r²SCAN+rVV10 gives Cl8 Cs5 Rb3 [R-3m] a per-atom electron population of the occupied Cs(5p) states of 6.0, a barycentre of the filled part of the Cs 5p band referenced to the valence band edge Ev of -5.86 eV, a per-atom electron population of the occupied Rb(4p) states of 6.0, a barycentre of the filled part of the Rb 4p band referenced to the valence band edge Ev of -8.32 eV, a per-atom electron population of the occupied Cl(3p) states of 5.8 and a barycentre of the filled part of the Cl 3p band referenced to the valence band edge Ev of -0.35 eV.
r²SCAN+rVV10 gives Br1 Cl4 Pb2 Tl1 [C2/m] a per-atom electron population of the occupied Tl(6s) states of 1.9, a barycentre of the filled part of the Tl 6s band referenced to the valence band edge Ev of -3.09 eV, a per-atom electron population of the occupied Tl(6p) states of 0.8, a per-atom electron population of the occupied Pb(6s) states of 2.0, a barycentre of the filled part of the Pb 6s band referenced to the valence band edge Ev of -6.35 eV and a per-atom electron population of the occupied Pb(6p) states of 1.3.
r²SCAN predicts that Co1 P1 Y2 [P2_1/m] has a per-atom electron population of the occupied Y(4d) states of 2.1, a barycentre of the filled part of the Y 4d band referenced to the Fermi energy of -2.14 eV, a per-atom electron population of the occupied Co(3d) states of 7.8, a barycentre of the filled part of the Co 3d band referenced to the Fermi energy of -2.01 eV, a per-atom electron population of the occupied P(3p) states of 4.0 and a barycentre of the filled part of the P 3p band referenced to the Fermi energy of -3.65 eV.
r²SCAN gives Pd2 Sb1 Sr1 [Pnma] a per-atom electron population of the occupied Pd(4d) states of 9.5, a barycentre of the filled part of the Pd 4d band referenced to the Fermi energy of -3.01 eV, a per-atom electron population of the occupied Sb(5s) states of 1.6, a barycentre of the filled part of the Sb 5s band referenced to the Fermi energy of -10.14 eV, a per-atom electron population of the occupied Sb(5p) states of 3.8 and a barycentre of the filled part of the Sb 5p band referenced to the Fermi energy of -3.45 eV.
r²SCAN predicts that In3 Mg1 Zr2 [Cmmm] has a per-atom electron population of the occupied Zr(4d) states of 3.3, a barycentre of the filled part of the Zr 4d band referenced to the Fermi energy of -1.69 eV, a per-atom electron population of the occupied In(5s) states of 1.1, a barycentre of the filled part of the In 5s band referenced to the Fermi energy of -6.03 eV, a per-atom electron population of the occupied In(5p) states of 2.4 and a barycentre of the filled part of the In 5p band referenced to the Fermi energy of -2.91 eV.
r²SCAN predicts that Ir2 Pt1 Rh8 [C2/m] has a per-atom electron population of the occupied Rh(4d) states of 8.1, a barycentre of the filled part of the Rh 4d band referenced to the Fermi energy of -3.16 eV, a per-atom electron population of the occupied Ir(5d) states of 7.8, a barycentre of the filled part of the Ir 5d band referenced to the Fermi energy of -3.83 eV, a per-atom electron population of the occupied Pt(5d) states of 8.8 and a barycentre of the filled part of the Pt 5d band referenced to the Fermi energy of -3.93 eV.
r²SCAN+rVV10 gives I6 Na2 Rb1 Tl3 [C2/m] a per-atom electron population of the occupied Rb(4p) states of 6.0, a barycentre of the filled part of the Rb 4p band referenced to the valence band edge Ev of -10.10 eV, a per-atom electron population of the occupied Tl(6s) states of 2.0, a barycentre of the filled part of the Tl 6s band referenced to the valence band edge Ev of -4.01 eV, a per-atom electron population of the occupied Tl(6p) states of 0.9 and a per-atom electron population of the occupied I(5p) states of 5.5.
r²SCAN gives Ir9 Sc2 Sr1 [R-3m] a per-atom electron population of the occupied Sc(3d) states of 1.8, a barycentre of the filled part of the Sc 3d band referenced to the Fermi energy of -2.45 eV, a per-atom electron population of the occupied Ir(5d) states of 8.0 and a barycentre of the filled part of the Ir 5d band referenced to the Fermi energy of -3.22 eV.
r²SCAN+U+rVV10 gives Cl3 Rb1 V1 [P6_3/mmc] a per-atom electron population of the occupied Rb(4p) states of 6.0, a barycentre of the filled part of the Rb 4p band referenced to the valence band edge Ev of -10.73 eV, a per-atom electron population of the occupied V(3d) states of 3.7, a barycentre of the filled part of the V 3d band referenced to the valence band edge Ev of -1.04 eV, a per-atom electron population of the occupied Cl(3p) states of 5.6 and a barycentre of the filled part of the Cl 3p band referenced to the valence band edge Ev of -3.65 eV.
r²SCAN predicts that Cu3 Pr3 Sb4 [I-43d] has a per-atom electron population of the occupied Sb(5p) states of 3.8 and a barycentre of the filled part of the Sb 5p band referenced to the valence band edge Ev of -2.58 eV.
r²SCAN predicts that Cr4Mn [C2/m] has a per-atom electron population of the occupied Cr(3d) states of 5.0, a barycentre of the filled part of the Cr 3d band referenced to the Fermi energy of -2.59 eV, a per-atom electron population of the occupied Mn(3d) states of 5.6 and a barycentre of the filled part of the Mn 3d band referenced to the Fermi energy of -3.47 eV.
r²SCAN predicts that Nb3GeC [Cmcm] has a per-atom electron population of the occupied Nb(4d) states of 4.2, a barycentre of the filled part of the Nb 4d band referenced to the Fermi energy of -2.98 eV, a per-atom electron population of the occupied Ge(4s) states of 1.2, a barycentre of the filled part of the Ge 4s band referenced to the Fermi energy of -9.83 eV, a per-atom electron population of the occupied Ge(4p) states of 2.9 and a barycentre of the filled part of the Ge 4p band referenced to the Fermi energy of -3.75 eV.
r²SCAN predicts that B2 Ti2 Zn1 [Cmmm] has a per-atom electron population of the occupied Ti(3d) states of 3.0, a barycentre of the filled part of the Ti 3d band referenced to the Fermi energy of -2.05 eV, a per-atom electron population of the occupied Zn(3d) states of 9.9, a barycentre of the filled part of the Zn 3d band referenced to the Fermi energy of -7.33 eV, a per-atom electron population of the occupied B(2p) states of 2.7 and a barycentre of the filled part of the B 2p band referenced to the Fermi energy of -4.09 eV.
r²SCAN gives Tm1 Zn2 [Imma] a per-atom electron population of the occupied Tm(5d) states of 2.7, a barycentre of the filled part of the Tm 5d band referenced to the Fermi energy of -2.06 eV, a per-atom electron population of the occupied Zn(3d) states of 9.9 and a barycentre of the filled part of the Zn 3d band referenced to the Fermi energy of -7.31 eV.
r²SCAN predicts that Mn1 Pt3 [I4/mmm] has a per-atom electron population of the occupied Mn(3d) states of 5.5, a barycentre of the filled part of the Mn 3d band referenced to the Fermi energy of -3.06 eV, a per-atom electron population of the occupied Pt(5d) states of 9.0 and a barycentre of the filled part of the Pt 5d band referenced to the Fermi energy of -3.43 eV.
r²SCAN predicts that Cu1 In1 Se3 Zr1 [Cmcm] has a per-atom electron population of the occupied Cu(3d) states of 9.7, a barycentre of the filled part of the Cu 3d band referenced to the valence band edge Ev of -2.66 eV, a per-atom electron population of the occupied In(5s) states of 1.8, a barycentre of the filled part of the In 5s band referenced to the valence band edge Ev of -3.53 eV, a per-atom electron population of the occupied In(5p) states of 1.0 and a per-atom electron population of the occupied Zr(4d) states of 2.8.
r²SCAN+rVV10 gives Br2 Cs1 Ge1 I1 [P4/mmm] a per-atom electron population of the occupied Cs(5p) states of 6.0, a barycentre of the filled part of the Cs 5p band referenced to the valence band edge Ev of -8.78 eV, a per-atom electron population of the occupied Ge(4s) states of 1.9, a barycentre of the filled part of the Ge 4s band referenced to the valence band edge Ev of -7.65 eV, a per-atom electron population of the occupied Ge(4p) states of 1.8 and a per-atom electron population of the occupied I(5p) states of 5.3.
r²SCAN predicts that Al2 Cu1 Ir2 Mg1 Ti2 [P-4m2] has a per-atom electron population of the occupied Al(3p) states of 2.8 and a barycentre of the filled part of the Al 3p band referenced to the Fermi energy of -3.41 eV.
r²SCAN predicts that Ca3Pd5Ga2 [P4/mbm] has a per-atom electron population of the occupied Pd(4d) states of 9.5, a barycentre of the filled part of the Pd 4d band referenced to the Fermi energy of -3.10 eV, a per-atom electron population of the occupied Ga(4s) states of 1.3, a barycentre of the filled part of the Ga 4s band referenced to the Fermi energy of -6.79 eV, a per-atom electron population of the occupied Ga(4p) states of 2.4 and a barycentre of the filled part of the Ga 4p band referenced to the Fermi energy of -3.18 eV.
r²SCAN+rVV10 predicts that C8H8FNO [Cc] has a per-atom electron population of the occupied N(2p) states of 3.7, a barycentre of the filled part of the N 2p band referenced to the valence band edge Ev of -6.13 eV, a per-atom electron population of the occupied F(2p) states of 5.3 and a barycentre of the filled part of the F 2p band referenced to the valence band edge Ev of -6.18 eV.
r²SCAN gives Cu1 Ge2 Pd1 Y1 [I-4m2] a per-atom electron population of the occupied Y(4d) states of 2.1, a barycentre of the filled part of the Y 4d band referenced to the Fermi energy of -2.56 eV, a per-atom electron population of the occupied Pd(4d) states of 9.3, a barycentre of the filled part of the Pd 4d band referenced to the Fermi energy of -3.69 eV, a per-atom electron population of the occupied Cu(3d) states of 9.7 and a barycentre of the filled part of the Cu 3d band referenced to the Fermi energy of -3.30 eV.
r²SCAN gives K4BaV6O18 [R3c] a per-atom electron population of the occupied O(2p) states of 4.8 and a barycentre of the filled part of the O 2p band referenced to the valence band edge Ev of -1.76 eV.
r²SCAN predicts that Ac2 Mg6 Si3 [P-62m] has a per-atom electron population of the occupied Ac(6d) states of 2.6, a barycentre of the filled part of the Ac 6d band referenced to the Fermi energy of -2.45 eV, a per-atom electron population of the occupied Ac(5f) states of 0.5, a barycentre of the filled part of the Ac 5f band referenced to the Fermi energy of -2.57 eV, a per-atom electron population of the occupied Si(3p) states of 3.8 and a barycentre of the filled part of the Si 3p band referenced to the Fermi energy of -2.41 eV.
r²SCAN+rVV10 predicts that C12H7Cl2NO6 [Pc] has a per-atom electron population of the occupied N(2p) states of 3.0, a barycentre of the filled part of the N 2p band referenced to the valence band edge Ev of -6.86 eV, a per-atom electron population of the occupied Cl(3p) states of 5.0 and a barycentre of the filled part of the Cl 3p band referenced to the valence band edge Ev of -3.66 eV.
r²SCAN+rVV10 gives PdAsSe3 [P21/m] a per-atom electron population of the occupied Pd(4d) states of 8.9, a barycentre of the filled part of the Pd 4d band referenced to the Fermi energy of -3.72 eV, a per-atom electron population of the occupied As(4s) states of 1.8, a barycentre of the filled part of the As 4s band referenced to the Fermi energy of -11.14 eV, a per-atom electron population of the occupied As(4p) states of 2.9 and a per-atom electron population of the occupied Se(4p) states of 4.3.
r²SCAN gives B6 Nb5 [Cmmm] a per-atom electron population of the occupied Nb(4d) states of 4.1, a barycentre of the filled part of the Nb 4d band referenced to the Fermi energy of -3.44 eV, a per-atom electron population of the occupied B(2p) states of 2.5 and a barycentre of the filled part of the B 2p band referenced to the Fermi energy of -4.94 eV.
r²SCAN gives Be2 H2 Li1 P1 [P2_1/m] a per-atom electron population of the occupied P(3p) states of 4.0, a barycentre of the filled part of the P 3p band referenced to the valence band edge Ev of -1.66 eV, a per-atom electron population of the occupied H(1s) states of 1.0 and a barycentre of the filled part of the H 1s band referenced to the valence band edge Ev of -4.75 eV.
r²SCAN gives Cd1 Ce1 O8 Pa2 [I-4m2] a per-atom electron population of the occupied Ce(5d) states of 1.3, a barycentre of the filled part of the Ce 5d band referenced to the valence band edge Ev of -2.98 eV, a per-atom electron population of the occupied Ce(4f) states of 0.9, a barycentre of the filled part of the Ce 4f band referenced to the valence band edge Ev of -1.34 eV, a per-atom electron population of the occupied Cd(4d) states of 10 and a barycentre of the filled part of the Cd 4d band referenced to the valence band edge Ev of -6.27 eV.
r²SCAN+rVV10 predicts that C21H15ClO [Cc] has a per-atom electron population of the occupied Cl(3p) states of 5.1 and a barycentre of the filled part of the Cl 3p band referenced to the valence band edge Ev of -3.35 eV.
r²SCAN+U gives As1 Mn1 O5 Zn1 [Pnma] a per-atom electron population of the occupied Zn(3d) states of 9.9, a barycentre of the filled part of the Zn 3d band referenced to the valence band edge Ev of -5.40 eV, a per-atom electron population of the occupied Mn(3d) states of 4.9, a barycentre of the filled part of the Mn 3d band referenced to the valence band edge Ev of -3.82 eV, a per-atom electron population of the occupied As(4s) states of 0.5 and a barycentre of the filled part of the As 4s band referenced to the valence band edge Ev of -10.13 eV.
r²SCAN gives Y2ScAlN [P4/mmm] a per-atom electron population of the occupied N(2p) states of 4.2 and a barycentre of the filled part of the N 2p band referenced to the Fermi energy of -4.12 eV.
r²SCAN predicts that Ca1 Si1 Sr1 [P4/nmm] has a per-atom electron population of the occupied Si(3p) states of 4.5 and a barycentre of the filled part of the Si 3p band referenced to the valence band edge Ev of -0.64 eV.